Computed values

Formula  Space group  Case  Theory  Remark  Average volume per atom [Å^3/atom]
Cu5Pt5InPb  Pmmm  1 + 1 superlattice  PBEsol  -  15
NiPd4Fe3  I4/mmm, tetragonal  -  PBEsol  -  13
YSe2  Immm, orthorhombic  -  r2SCAN  -  25
Fe2RuRhPt2  P4mm  1 + 1 superlattice  PET-OMat-S (machine-learned potential)  not the ground state  13
MoWB2O8  P-4  1 + 1 superlattice  OFR2  doubtful: the cell isn't fully relaxed  14
RuV5  Cmmm, orthorhombic  -  HISS  -  13
Sr4AgAuO4F2  C2/m  -  r2SCAN  -  19
Al2In2N3P  R3m, rhombohedral  -  PBEsol  -  15
WRe4Al  F-43m  -  PBEsol  -  16
Zn2Mg2SSe3  P-421m, tetragonal  2:2 superlattice  PET-OMAD-S+D3(BJ) (machine-learned potential)  -  23
ScZrLaSi  C2/m, monoclinic  2:2 superlattice  PBEsol  -  24
MoNbN  P4/nmm, tetragonal  -  PET-OMat-S (machine-learned potential)  -  13